{"compound": "ordered In0.6Al0.4P0.4As0.6", "space_group": "R3m", "method": "PBEsol", "E_f [eV per atom]": -0.29}
{"compound": "LaRuZn", "space_group": "P-6m2", "method": "PBEsol", "theoretical band gap E_g [eV]": 0.00}
{"compound": "ScZrRh2", "space_group": "P4/mmm", "method": "r2SCAN", "electronic density of states near the Fermi level (within about 0.2 eV) [states/eV per atom]": 0.758, "orientationally averaged unscreened plasma frequency [eV]": 5.625, "ab-plane unscreened plasma frequency [eV]": 5.396, "intraband plasma frequency ω_p (E ∥ c) [eV]": 6.057, "ρ × λ (directional average) [10⁻¹⁶ Ω m²]": 8.671, "(ρλ)_ab [10⁻¹⁶ Ω m²]": 9.130}
{"compound": "HfRhPtIn", "space_group": "I-4m2", "method": "PBEsol+DMFT", "maximum long-time d-shell magnetic moment in the paramagnetic phase [μB]": 0.049, "maximum short-time (τ = 0) d-shell moment [μB]": 1.189, "quasiparticle mass enhancement": 1.044}
{"compound": "La3YS6", "space_group": "P3m1", "method": "HSE06", "wavenumber of the lowest-lying optical phonon at the Brillouin zone centre (negative if imaginary) [1/cm]": 52.98}
{"compound": "CoNiCu", "space_group": "P4mm", "method": "HSE06", "mean atomic volume [Å³ per atom]": 11.8}
{"compound": "ordered Rb0.5K0.5NbO3", "space_group": "R3m", "method": "PBEsol", "static ε_r": 33.8}
{"compound": "LuBrI2", "space_group": "P21/m", "method": "r2SCAN+rVV10", "remark": "doubtful: it includes the strain energy of another functional's geometry", "E_f [eV per atom]": -1.91}
{"compound": "Gd2ScInO", "space_group": "P4/mmm", "method": "HSEsol", "remark": "not the ground state", "mean atomic volume [Å³ per atom]": 20.5}
{"compound": "Ta2V3N5", "space_group": "P-6m2", "method": "HSE06", "mean atomic volume [Å³ per atom]": 9.3}
{"compound": "Na2SnCl4F2", "space_group": "C2/m", "method": "PBEsol", "CBM effective mass [mₑ]": 0.60}
{"compound": "Zr6Si2P", "space_group": "P-62m", "method": "PET-MAD-S 1.6 (machine-learned potential)", "E_f [eV per atom]": -0.91}
{"compound": "ordered Mg0.5Zn0.5Se", "space_group": "R3m", "method": "GAM", "E_f [eV per atom]": -0.67}
{"compound": "WV", "space_group": "Fd-3m", "method": "r2SCAN", "electronic density of states near the Fermi level (within about 0.2 eV) [states/eV per atom]": 0.911, "orientationally averaged unscreened plasma frequency [eV]": 7.299, "ρ × λ (directional average) [10⁻¹⁶ Ω m²]": 5.780}
{"compound": "ordered ZrAl0.5In0.5", "space_group": "I4/mmm", "method": "MACE-MPA-0 (machine-learned potential)", "mean atomic volume [Å³ per atom]": 20.7}
{"compound": "HfNiCuIn", "space_group": "F-43m", "method": "PBEsol", "mean atomic volume [Å³ per atom]": 15.2}